DFT results

Q: What does rev-vdW-DF2 give for H₂O* + Cl* → HCl* + OH* on Ni(111) (remark: this method missed its lab check)?
A: The activation barrier from reactants adsorbed at infinite separation is 1.31 eV.

Task: estimate the a mean-field microkinetic model on rev-vdW-DF2 (worse than guessing on published processes) result for thermal ALD of CoSi₂ on its own Si-terminated (111) face with [CoCl₂(tmeda)] in the first half-cycle and SiH₃N(CH₃)₂ in the second (doses: 10 Pa for 2 s then 100 Pa for 10 s, with 5 s purges, tmeda: tetramethylethylenediamine) (remark: this model missed its lab check; growth from the precursor alone may be false; the precursor already loosens a ligand as it lands; the model has no sink for the precursor's carbon, so any that stays limits growth; some by-products' volatility is assumed; saturation is unsure, as dense layers rebuild the surface; self-limited growth; the amount may depend on the film's assumed reach).
Answer: net Co gain per ALD cycle at a substrate temperature of 300 °C 13 atoms/nm², net Si gain per ALD cycle at a substrate temperature of 300 °C 26 atoms/nm², net Co gain per ALD cycle at a substrate temperature of 400 °C 16 atoms/nm² and net Si gain per ALD cycle at a substrate temperature of 400 °C 33 atoms/nm²

Q: What does optB88-vdW//PBE0-D3(BJ) give for the gas-phase reaction WOI4 → WI4 + O (remark: not checked against measurements)?
A: The reaction enthalpy at 298 K is 609.4 kJ/mol.

Q: What does HSE06 on r2SCAN geometries give for an O atom (bonded to 1 In, 1 Ga and 2 Zn; to 2 In and 2 Zn without the defect; 2.26 Å from the defect) at an O vacancy (charge +2; the missing O was bonded to 2 Ga and 1 Zn; nearest metals Zn at 2.3 Å, Ga at 2.5 Å, Ga at 2.7 Å, In at 3.3 Å and Ga at 3.8 Å) in underdense amorphous InGaZnO₄ of density 5.24 g/cm³ (remark: such values missed their lab check; a learned potential made the glass; includes a lasting rearrangement of the glass)?
A: The ¹⁷O quadrupole coupling C_Q (eQV_zz/h) is 2.25 MHz.

Task: estimate the ωB97X-D3(BJ) result for the vapor-phase conversion of Pt(PF₃)₃ into Pt(SiH₃)₂(PF₃)₃ via Si₂H₆ oxidative addition (remark: the path may end in a higher isomer of the product).
Answer: Hirshfeld charge on Pt in the product 0.05 e

Task: estimate the r2SCAN+rVV10//rev-vdW-DF2 result for Ru(0001) with adsorbed CH₃C(C)CHC(CH₃)CH₂O (remark: the same calculation in rev-vdW-DF2 missed its lab check).
Answer: reaction energy to form it from the gases CH₄, H₂O and H₂ 5.28 eV

Q: What does binary-encounter-Bethe (BEB) theory on Hartree-Fock orbitals with an ωB97M-V threshold give for gaseous H2SO4 (name: sulfuric acid) (remark: not checked against measurements)?
A: The electron-impact ionisation rate coefficient for Maxwellian electrons at kT = 2 eV is 3.2e-17 m³/s, the electron-impact ionisation rate coefficient for Maxwellian electrons at kT = 3 eV is 4.4e-16 m³/s, the electron-impact ionisation rate coefficient for Maxwellian electrons at kT = 5 eV is 4.5e-15 m³/s and the electron-impact ionisation rate coefficient for Maxwellian electrons at kT = 10 eV is 3.4e-14 m³/s.

Task: estimate the HSE06 at r2SCAN's lattice result for a hydrogen–indium defect pair (Hᵢ–In_Ga) in GaN (gallium nitride) (charge +1, Cs symmetry).
Answer: hydrogen–nitrogen bond distance in the defect center 1.027 angstrom and H···A distance (A = nearest acceptor faced by the defect H, here N) 2.23 angstrom

Task: estimate the RPBE result for fluorine diffusing interstitially in Co (cobalt) (Fm3̄m) (ferromagnetic) (remark: not checked against measurements).
Answer: migration barrier for 3D diffusion without ZPE correction 0.54 eV and activation barrier for 3D migration including zero-point vibrational energy 0.51 eV

Task: estimate the r2SCAN ΔSCF result for a vacancy on the oxygen sublattice in β-gallium oxide (charge 0, on the O site with 3 Ga at 1.84 to 1.94 Å, atom: Ga with 5 O at 1.90 to 2.03 Å, 2.1 Å from the defect) (remark: such values missed their lab check, which had only other elements).
Answer: Ga 2p core-level shift relative to the same site in the perfect crystal 0.29 eV, Ga 2p core-level shift with respect to the site-averaged pristine bulk value 0.25 eV, Ga 2p BE shift due to initial-state effects, relative to the same lattice site in the pristine bulk 0.53 eV and core-hole screening component of the gallium 2p XPS chemical shift vs. the same crystallographic site in the defect-free crystal -0.24 eV

Q: What does transition-state theory on r2SCAN+rVV10 give for MoO2Cl2 adsorbed on a full inhibitor layer of isopropanol (bound by iPrOH → C3H7O* + ½ H2; 3.9 per nm²) on bare molybdenum(110) (1.54 nm² cell, gas at 10 Pa) (remark: not checked against measurements; with estimated vibrations)?
A: The lg θ_eq for molecular adsorption at 400 °C, with no reactions considered is -6.2.

Task: estimate the RPBE//rev-vdW-DF2 result for H₂(ads) on Cl-precovered Rh(111) with an Cl areal density of 4.0 × 10^14 cm⁻² (1.01 nm² cell) (remark: the same calculation in rev-vdW-DF2 missed its lab check on clean surfaces).
Answer: adsorption energy (negative values indicate binding) -0.02 eV

Task: estimate the ωB97M-V//ωB97X-D3(BJ) result for the gas-phase addition MoO2(acac)2 + HCl → MoO(acac)2(OH)Cl (acac: acetylacetonate) (remark: not checked against measurements).
Answer: enthalpy of reaction at 298 K 13.6 kJ/mol, free enthalpy of reaction Δ_rG at 100 °C and 1 bar 67.4 kJ/mol, free enthalpy of reaction Δ_rG at 200 °C and 1 bar 82.0 kJ/mol, free enthalpy of reaction Δ_rG at 300 °C and 1 bar 96.7 kJ/mol and free enthalpy of reaction Δ_rG at 400 °C and 1 bar 111.2 kJ/mol

Task: estimate the DFT (r2SCAN) result for copper diffusing by the vacancy mechanism in TaN (tantalum nitride) (P6̄m2) (on N's site, paired with a vacancy of N, rich limits set by the pure elements or spontaneous vacancies, ignoring other compounds) (remark: this method missed its lab check; may not be converged with the cell's size; diffusion in real samples may be far faster).
Answer: E_a for diffusion, equilibrium c_v, Ta-rich 5.05 eV and E_a for diffusion, equilibrium c_v, N-rich 7.70 eV

Task: estimate the r2SCAN-D4//ωB97X-D3(BJ) result for the gas-phase ion-pair formation e⁻ + Co(CO)(NO)(SMe2) → Co(CO)(SMe2)⁺ + NO⁻ + e⁻ (remark: not checked against measurements).
Answer: E_th (thermochemical, 0 K) 8.33 eV

Task: estimate the LAK ΔSCF on r2SCAN geometries result for a Ga atom (neighbours O at 1.84, 1.85, 1.86 and 1.89 Å; nearest metal Ga at 2.97 Å; 2.32 Å from the defect) at interstitial H (charge +1; as a hydroxyl; nearest metals Ga at 2.3 Å, Zn at 2.6 Å, Ga at 2.9 Å, In at 3.1 Å and Ga at 3.2 Å) in amorphous 2:2:1 indium-gallium-zinc oxide (remark: not checked against measurements; a learned potential made the glass; includes a lasting rearrangement of the glass; without the cell's charged background, about 0.2 eV higher per unit of positive charge).
Answer: gallium 2p core-level binding energy minus its mean value in the film without defects 0.43 eV

Task: estimate the rev-vdW-DF2//r2SCAN+rVV10 result for the reaction H2(g) + CH3* → H* + CH4(g) (exchange with a surface group; the molecule's H atom bonds to the surface group's C atom, and the rest of the molecule stays on the surface) at a surface Ga atom on otherwise clean GaAs(001)-c(4×4)α (a neighbouring As bears H, the dimer is the middle one of its block, 1.28 nm² cell) (remark: not checked against measurements).
Answer: forward reaction barrier from the adsorbed state 1.87 eV, ΔE‡ measured from the infinitely separated reactants 1.82 eV and barrier for the back reaction of the adsorbed products 2.22 eV

Task: estimate the binary-encounter-Bethe (BEB) theory on Hartree-Fock orbitals with an ωB97M-V threshold result for gaseous BMe3(NH3) (name: amminetrimethylboron) (remark: not checked against measurements).
Answer: maximum total electron-impact ionization cross section 14.8 Å² and E(σ_max) for electron-impact ionization 72 eV

Q: What does optB88-vdW//rev-vdW-DF2 give for the reaction CCH2CH2CCCH2CHC* → CCH2CH2CCCHCHC* + H* on Ir(111) (remark: the same calculation in rev-vdW-DF2 missed its lab check)?
A: The forward activation barrier from the adsorbed reactant is 1.11 eV.

Q: What does DFT (PBEsol) give for the band of the bend of NH bonded to two Si (one mode per cell) at the reacting site after the step N-H* + Hf(OMe)4 → N-Hf(OMe)3* + MeOH on β-Si3N4(0001) with 6.0 NH2 and 6.0 NH per nm² (1.5 nm² cell) (remark: not checked against measurements; the product may have lower forms)?
A: The infrared intensity per cell for polarization perpendicular to the surface is 20 km/mol.

Task: estimate the harmonic transition-state theory on rev-vdW-DF2 result for the reaction Ni(dmap)2* → Ni(CH3N(CH2)CH2CH(CH3)O)(dmap)* + H* on Ni-terminated δ-Ni2Si(100) (axes b < a < c) (dmap: 1-dimethylamino-2-propoxide) (remark: this method missed its lab check on barriers).
Answer: lg(k_fwd/s⁻¹) at 200 °C 2.4, lg(k_fwd/s⁻¹) at 300 °C 4.2, lg(k_fwd/s⁻¹) at 400 °C 5.5, log10 k_b (s⁻¹ per site, unit coverages) at 300 °C -1.3 and base-10 logarithm of the reactive sticking coefficient at 300 °C 0.0

Q: What does PBE0-D3(BJ) give for the gas-phase reaction Zn(OiPr)2 + HF → ZnF(OiPr) + iPrOH (remark: not checked against measurements; the saddle lies below the separated products; the reactants first form a complex; the barrier from the reactants' complex may be much higher)?
A: The ΔH‡ (298 K), one step, relative to separated reactants is -53.3 kJ/mol and the ΔS‡ (298 K, 1 bar), one step, relative to separated reactants is -145 J/(mol K).

Task: estimate the r2SCAN ΔSCF on r2SCAN+rVV10 geometries result for a surface Al atom (bonded to 6 Ru and 4 Al, and to Ru of the adsorbate; level with the adsorbate-free surface's top heavy atom; one of 2 alike) beside reacted (benzene)(1,3-cyclohexadiene)ruthenium (split into C12H13Ru (on Al and Ru) and H (on Ru)) on bare RuAl(110) (coverage 1.00 per nm²) (remark: its lab check passed, but had no case like this; other products may be lower).
Answer: E_B(Al 2p3/2) − E_B(substrate Al 2p3/2) 0.29 eV, Al 2p3/2 initial-state shift vs. the substrate line 0.38 eV and relaxation contribution to the Al 2p3/2 chemical shift with respect to the substrate peak -0.09 eV

Q: What does harmonic transition-state theory on rev-vdW-DF2 give for C₂H₅* decomposition to C₂H₄* + H* over Co/Si-terminated CoSi(100) with 15.4 atoms/nm² of predeposited silicon (1.17 nm² cell) (remark: this method missed its lab check on clean surfaces' barriers; the surface itself rearranges; the layer rearranges into a higher form than its reference, and a lower one may exist)?
A: The lg(k_fwd/s⁻¹) at 200 °C is -3.8, the lg(k_fwd/s⁻¹) at 300 °C is -0.9, the lg(k_fwd/s⁻¹) at 400 °C is 1.2 and the log10 k_b (s⁻¹ per site, unit coverages) at 300 °C is -2.2.